First-principles data

| Formula | Symmetry | System | Functional | Remark | Magnetization M [Bohr magnetons per atom] | observed |
|---|---|---|---|---|---|---|
| Mn₂CoPt₂Fe₃ | Amm2 | - | r2SCAN | - | 2.39 | - |
| Ti4CoCu | P4/mmm | +1% biaxial strain in the (110) plane | PBEsol | - | 0.05 | - |
| TiLiAu | I4mm | fixed TiPdAu cell | mTASK | - | 0.45 | - |
| Mn₂Co₂Al₇ | C2/m | biaxial ε∥ = -1%, (001) plane | PBEsol | doubtful: this method may have relaxed the cell to another structure than the given one | 0.01 | - |
| Y₂Mn₃NiSi₄ | P4̄m2 | - | MGGAC | - | 0.78 | - |
| Co₂Pt₃Ni₂ | R3m | - | PBEsol | - | 0.84 | - |
| MnCo | Pm-3m | +4.5% uniaxial strain along [001], other dimensions held | r2SCAN | - | 2.03 | - |
| MoVSeTe₃ | P3m1 | - | PBEsol+SOC | - | 0.14 | - |
| CaCo₅ | P6/mmm | - | MGGAC | doubtful: the cells may be in different spin or electronic states, so their differences needn't come from the stated change | 1.44 | - |
| Cr₈Co | I4/mmm | uniaxial strain ∥ [100]: -1.2% | r2SCAN | - | 0.36 | - |
| Heusler MnCo₂Si | Fm3̄m | biaxial ε∥ = +2%, (111) plane | HSE06 | - | 1.27 | unstrained MnCo2Si (L2_1 Heusler, Fm-3m): saturation moment per atom 1.23 μB |
| Tl₂RuCl₂Br₄ | C2/m | -2.25% biaxial strain parallel to (010), zero out-of-plane strain | r2SCAN | - | 0.22 | - |
| TaW₆Co | P4/mmm | fixed TaW₆Mo cell | HSE06 | - | 0.29 | - |
| Nb2CoAl4 | Cm | spins alternating (010) planes | HSEsol | - | 0.00 | - |
| CaIrRhO6 | P-31m | - | HSE06 | - | 0.44 | - |
| L12 PtNi₃ | - | applied [110]–[001] shear of +3.6% | r2SCAN | - | 0.70 | unstrained PtNi3 (Cu3Au type (L1_2), ordered, Pm-3m): saturation moment per atom 0.38 μB (annealed, ordered; extrapolated to 0 K) |
| Y₃FeAl₅ | P6̄2m | - | HISS | not the ground state | 0.32 | - |
| HfFe₄Zr | F4̄3m | fixed HfFe₄Pd cell | PBEsol | - | 0.89 | - |
| CuInCr4Se8 | F-43m | spins up-up-down-down | HSE06 | - | 0.00 | - |
| ZrTiVTe6 | Cm | - | HSE06+D3(BJ) | not the ground state | 0.20 | - |
| FeCoSi | P3m1 | biaxial ε∥ = +2%, (112̄0) plane | MGGAC | - | 1.01 | - |
| Cs₂LiVI₆ | P3̄m1 | under uniaxial strain of +3% in the [0001] direction, other dimensions fixed | r2SCAN | - | 0.20 | - |
| VCo₄Ga₃ | Cmcm | under an applied pressure of 5 GPa | optPBE-vdW | - | 0.25 | - |
| RbCrSnSe₄ | P1 | P1 ordered phase, 67% dissimilar pairs | r2SCAN | - | 0.43 | - |
| ZrTa2VS8 | P2/m | - | rVV10 | - | 0.15 | - |
| Ti₂NbTe₄ | C2/m | - | TM | - | 0.32 | - |
| Ce₂PdPt₅Al₄ | Cmmm | fixed Ca₂PdPt₅Al₄ cell | HSE06 | - | 0.17 | - |
| Fe₂As₂O₇ | P2₁/c | fixed Fe₂P₂O₇ cell | TASK | - | 0.73 | - |
| MnFeZn₄ | Immm | applied [100]–[001] shear of +2.25% | r2SCAN | - | 1.03 | - |
| Hf₂NbFe₄Ge₄ | Immm | ferromagnetically ordered | r2SCAN | - | 0.67 | - |
| Li4NiBiO6 | C2/c | - | PBE+U | - | 0.08 | - |
| Ba₂Ni₃P₃ | Immm | - | PBEsol | doubtful | 0.01 | - |